Computed values

diamond-structure Si (Fd-3m) in which N replaces 0.463% of the atoms (N_N = 2.3×10²⁰ cm⁻³), neutral dopant in a 3m configuration, repeated periodically, cell clamped at the dopant-free r2SCAN lattice, SO coupling ignored by TASK on r²SCAN geometries (remark: not checked against measurements; another form is close in energy, and other methods may prefer it) → share of the conduction band edge on N 1.2 %, spin splitting of the conduction band edge (minority minus majority) -0.046 eV